Calculated properties

compound & symmetry & theory & result \\
\hline
Cd₂SSe & P4̄m2, tetragonal & GGA-PBEsol & electron band mass 0.08 m_e \\
RbK₃F₄ (rubidium potassium fluoride) & Pm3̄m, cubic & rSCAN & mean atomic volume 19.5 Å3/atom \\